4H-SiC (P63mc), P on Si's site next to interstitial C, 4H polytype, charge +1, Cs symmetry, atom: the defect's P, with 4 C as neighbours
functional: r²SCAN
remark: the ground state's spin is unsure
ωE (stiffest axis, all other atoms clamped): 608 cm⁻¹
Einstein-oscillator wavenumber ν̃_E for one atom vibrating along its second-stiffest axis in an otherwise rigid lattice: 530 cm⁻¹
Einstein wavenumber along the softest principal axis (all other atoms fixed): 488 cm⁻¹

alpha-quartz SiO2 (P3221), Hf on Si's site next to interstitial O, charge 0, C1 symmetry, atom: the defect's O, with 1 O and 1 Hf as neighbours
functional: PBEsol at r2SCAN's lattice
ωE (stiffest axis, all other atoms clamped): 609 cm⁻¹

diamond cubic Si (Fd-3m), Se on Si's site next to interstitial F, charge 0, C1 but nearly Cs symmetry, atom: the defect's F, with 1 Si as neighbours
functional: r²SCAN
remark: a nearby empty level may soften the modes too much
ωE (stiffest axis, all other atoms clamped): 669 cm⁻¹
Einstein-oscillator wavenumber ν̃_E for one atom vibrating along its second-stiffest axis in an otherwise rigid lattice: 146 cm⁻¹
Einstein wavenumber along the softest principal axis (all other atoms fixed): 93 cm⁻¹

baddeleyite-type HfO₂, hydrogen interstitial adjacent to barium at the hafnium position, charge -3, C1 symmetry, atom: the defect's H, with 3 Hf, 4 O and 1 Ba as neighbours
functional: r²SCAN
remark: may depend on the cell's size and k-points
ωE (stiffest axis, all other atoms clamped): 1319 cm⁻¹
Einstein-oscillator wavenumber ν̃_E for one atom vibrating along its second-stiffest axis in an otherwise rigid lattice: 1273 cm⁻¹
Einstein wavenumber along the softest principal axis (all other atoms fixed): 906 cm⁻¹

β-Si₃N₄, carbon at the nitrogen position adjacent to boron at the silicon position, charge +2, C1 symmetry, atom: the defect's C, with 1 N and 2 Si as neighbours
functional: r²SCAN
ωE (stiffest axis, all other atoms clamped): 1024 cm⁻¹
Einstein-oscillator wavenumber ν̃_E for one atom vibrating along its second-stiffest axis in an otherwise rigid lattice: 847 cm⁻¹
Einstein wavenumber along the softest principal axis (all other atoms fixed): 558 cm⁻¹